Calculated properties

| Compound | Space group | Functional | Exfoliation energy without the dispersion term [meV/Å²] |
|---|---|---|---|
| 1T-ZrTe$_{2}$ | P$\bar{3}$m1 | r2SCAN+rVV10 | 5.5 |